Simulation summary

nickel rhodium phosphide (NiRhP) (#189) by r²SCAN -> bulk elastic modulus 228 GPa
barium scandium antimonide (Ba3ScSb3) (#14) by r²SCAN+rVV10 -> bulk elastic modulus 31 GPa
intermetallic Ca5CuAg4 (#123) by r²SCAN -> bulk elastic modulus 41 GPa
Y3Mg2Au3In (Amm2) by r²SCAN -> bulk elastic modulus 82 GPa
intermetallic HfCoAl (#189) by r²SCAN -> bulk elastic modulus 149 GPa
intermetallic LaPd2Au4 (#139) by r²SCAN -> bulk elastic modulus 130 GPa
Ti4Mo3Zn (Pmmm) by r²SCAN -> bulk elastic modulus 160 GPa
intermetallic Pt3Cu5 (#65) by r²SCAN -> bulk elastic modulus 202 GPa
SrPd2SnSi (P4/nmm) by r²SCAN -> bulk elastic modulus 93 GPa
La8GeSb3Te4 (#166) by r²SCAN+rVV10 -> bulk elastic modulus 58 GPa
filled skutterudite ThRu4P12 by r²SCAN -> bulk elastic modulus 178 GPa
intermetallic ScZrIr2Ga4 (#38) by r²SCAN -> bulk elastic modulus 145 GPa
K2Ge4O7 (#164) by r²SCAN -> bulk elastic modulus 57 GPa
intermetallic FePd5Cu4 (#123) by r²SCAN -> bulk elastic modulus 175 GPa
Li2Ca4Si4O13 (#2) by r²SCAN -> bulk elastic modulus 86 GPa
CsReOF6 (P21/c) by r²SCAN -> bulk elastic modulus 15 GPa
Sr2Co3O8 (P-1) by r²SCAN+U -> bulk elastic modulus 134 GPa
Nb2FeB2 (P4/mbm) by r²SCAN -> bulk elastic modulus 247 GPa
ScTi2O5 (Cc) by r²SCAN+U -> bulk elastic modulus 187 GPa
C10H15NO2S (P21) by r²SCAN+rVV10 -> bulk elastic modulus 11 GPa
manganese gold telluride (MnAu3Te4) (#215) by r²SCAN+rVV10 -> bulk elastic modulus 38 GPa
Al2Sn2Se5 (C2/m) by r²SCAN+rVV10 -> bulk elastic modulus 29 GPa
intermetallic Pd2Ag5 (#12) by r²SCAN -> bulk elastic modulus 124 GPa
ordered La3BiTe0.5Se1.5 (#12) by r²SCAN+rVV10 -> bulk elastic modulus 65 GPa
CsBe2(BO3)F2 (#155) by r²SCAN -> bulk elastic modulus 59 GPa
Ca4Zn2Ga (R-3m) by r²SCAN -> bulk elastic modulus 29 GPa
scandium niobium chromium carbide (Sc2NbCrC3) (#63) by r²SCAN -> bulk elastic modulus 187 GPa
NbMo5 (C2/m) by r²SCAN -> bulk elastic modulus 256 GPa
intermetallic Zr2Fe2Ga (#127) by r²SCAN -> bulk elastic modulus 114 GPa
intermetallic Hf2Rh3Pd3 (#47) by r²SCAN -> bulk elastic modulus 213 GPa
calcium rhodium iridium silicide (Ca2RhIr3Si4) (#115) by r²SCAN -> bulk elastic modulus 160 GPa
Y6SiSe2S3 (#12) by r²SCAN -> bulk elastic modulus 85 GPa